- In3Ga5TeSe7 in No. 156: HSE06+D3(BJ) theoretical E_LUMO − E_HOMO 0.474 eV
- MgCd2SSe2 in No. 44, Sb atom occupying a Se lattice site (Sb(Se)), 1 out of 10: DFT-LDA theoretical E_LUMO − E_HOMO 0.000 eV
- Rb2Cu2STe in No. 38, Sb atom occupying a S lattice site (Sb(S)), 1 out of 6: DD-r²SCANH theoretical E_LUMO − E_HOMO 2.027 eV, total spin moment ms of the cell 1 μB, maximum atom-resolved spin moment 0.463 μB
- InTaO4 in No. 65, neutral Ta-site vacancy (V(Ta)), 24-site supercell: hybrid DFT (HSE06) (remark: doubtful: the run may have ended in a false, metastable or unconverged electronic or spin state) theoretical E_LUMO − E_HOMO 0.000 eV
- PbCdSn2Se4 in No. 47, neutral antisite Pb on the Se sublattice (Pb(Se)) (next to 2 Cd and 4 Sn), 32-site supercell: hybrid DFT (HSE06) theoretical E_LUMO − E_HOMO 0.000 eV
- wurtz-stannite Cu2CdSnS4: HISS theoretical E_LUMO − E_HOMO 1.905 eV
- GaSF in Pnnm, Sb substituting for S, 1 in 8: LDA+SOC theoretical E_LUMO − E_HOMO 0.173 eV
- Hg2Zn2SeTe3 in No. 156: rev-vdW-DF2 theoretical E_LUMO − E_HOMO 0.000 eV
- In6N2PAs3 in No. 1, Ge atom occupying an As lattice site (Ge(As)) (site 2 of 3), 1 out of 6: hybrid DFT (HSE06) theoretical E_LUMO − E_HOMO 0.000 eV
- MnBi2S4 in No. 141, Fe atom occupying a Mn lattice site (Fe(Mn)), 1 out of 4: hybrid DFT (HSE06) theoretical E_LUMO − E_HOMO 1.312 eV, total spin moment ms of the cell 1 μB, maximum atom-resolved spin moment 4.320 μB
- LaSe2 in No. 12, As atom occupying a Se lattice site (As(Se)) (4-fold site), 1 out of 20: hybrid DFT (HSE06) theoretical E_LUMO − E_HOMO 0.786 eV, total spin moment ms of the cell 1 μB, maximum atom-resolved spin moment 0.341 μB
- Pb6SnSe4Te3 in Cm, neutral Se vacancy (site 2 of 4), 42-atom cell: SOGGA11-X theoretical E_LUMO − E_HOMO 1.598 eV
- Sr4CaS5 in I4/mmm, neutral H interstitial, 30-atom cell: hybrid DFT (HSE06) theoretical E_LUMO − E_HOMO 1.450 eV, total spin moment ms of the cell 1 μB, maximum atom-resolved spin moment 0.511 μB
- LaYSiO5 in No. 7, In atom occupying a Si lattice site (In(Si)) (site 1 of 2), 1 out of 4: HISS theoretical E_LUMO − E_HOMO 3.133 eV, total spin moment ms of the cell 1 μB, maximum atom-resolved spin moment 0.683 μB
- TiPt2S5Se in P3m1, In substituting for Pt (site 2 of 2), 25% In: DFT-LDA theoretical E_LUMO − E_HOMO 0.000 eV
- AgHg2AlTe4 in No. 121, In atom occupying a Hg lattice site (In(Hg)), 6.25% In-doped: rev-vdW-DF2 theoretical E_LUMO − E_HOMO 0.000 eV
- K2Ca2PAs in No. 99, neutral interstitial H atom (H(i)), 24-site supercell: DD-r²SCANH theoretical E_LUMO − E_HOMO 1.252 eV, total spin moment ms of the cell 1 μB, maximum atom-resolved spin moment 0.269 μB
- rock-salt SnTe, vanadium atom occupying a Sn lattice site, 1 out of 16: hybrid DFT (HSE06) theoretical E_LUMO − E_HOMO 0.092 eV, total spin moment ms of the cell 3 μB, maximum atom-resolved spin moment 2.877 μB
- SrAuBi in P63/mmc, neutral Au vacancy, 24-atom cell: hybrid DFT (HSE06) theoretical E_LUMO − E_HOMO 0.000 eV
- Ge2Sb4S3Te5 in No. 8: mBEEF theoretical E_LUMO − E_HOMO 0.031 eV
- K2HgSnSe4 in No. 121, Bi atom occupying a Hg lattice site (Bi(Hg)), 1 out of 4: hybrid DFT (HSE06) (remark: doubtful: a missing or small moment may come from starting with too little spin, or none) theoretical E_LUMO − E_HOMO 0.000 eV
- stannite-type Cu2ZnGeSe4, Mg atom occupying a Zn lattice site (Mg(Zn)), 1 out of 4: r²SCAN+rVV10 theoretical E_LUMO − E_HOMO 0.133 eV
- ZrRu2Sn in No. 123, neutral Ru-site vacancy (V(Ru)), 32-site supercell: hybrid DFT (HSE06) theoretical E_LUMO − E_HOMO 0.000 eV
- IrRh5S8 in No. 119, neutral interstitial C atom (C(i)), 28-site supercell: hybrid DFT (HSE06) theoretical E_LUMO − E_HOMO 0.000 eV
- ScPSe in P4/nmm: DFT (PBEsol) theoretical E_LUMO − E_HOMO 0.000 eV
- SrNi2TeO6 in No. 146, neutral interstitial Cu atom (Cu(i)), 40-site supercell: r²SCAN0 theoretical E_LUMO − E_HOMO 2.227 eV, total spin moment ms of the cell 1 μB, maximum atom-resolved spin moment 1.757 μB
- In5GaSb6 in Cm: DFT-LDA theoretical E_LUMO − E_HOMO 0.000 eV
- HfVF6 in Fm-3m, Cl substituting for F, 16.7% Cl: mTASK theoretical E_LUMO − E_HOMO 2.802 eV
- 2H-GaP, Se atom occupying a Ga lattice site (Se(Ga)), 6.25% Se-doped: hybrid DFT (HSE06) theoretical E_LUMO − E_HOMO 0.578 eV, total spin moment ms of the cell 1 μB, maximum atom-resolved spin moment 0.305 μB
- SrAl2P2 in No. 194, Si atom occupying an Al lattice site (Si(Al)), 1 out of 12: hybrid DFT (HSE06) theoretical E_LUMO − E_HOMO 0.000 eV
- Ga4N3P in No. 6, As atom occupying a N lattice site (As(N)) (site 3 of 3), 1 out of 12: DFT (r2SCAN) theoretical E_LUMO − E_HOMO 0.113 eV
- Rb2K4SbBi in No. 187, Ba atom occupying a Rb lattice site (Ba(Rb)) (next to 3 Bi and 6 K), 1 out of 6: mBEEF (remark: doubtful: the moment doesn't fit the electron count, so bands are partly filled on this k-mesh) theoretical E_LUMO − E_HOMO 0.000 eV